With r2SCAN+rVV10, we obtain for zinc blende Al0.75Sc0.25N with C on 4.17% of the anion sites and O on 4.17% of the anion sites (σ = 0, single SQS configuration, Al₃₆Sc₁₂C₂N₄₄O₂) a unit-cell volume per cation site of 22.73 Å3.
With r2SCAN+rVV10, we obtain for orthorhombic antipolar Hf₀.₅Zr₀.₅O₂ (space group No. 61, Pbca) containing magnesium on 6.25% of its cation sites and charge-balancing oxygen vacancies on 3.12% of its O sites (epitaxially strained to the (001) plane of the polar phase at -2% biaxial strain, in its own lowest-energy orientation, single Hf₁₅Zr₁₅Mg₂O₆₂ SQS) a unit-cell volume per cation site of 33.01 Å3 and a mean biaxial stress (tension positive) of -1.6 GPa.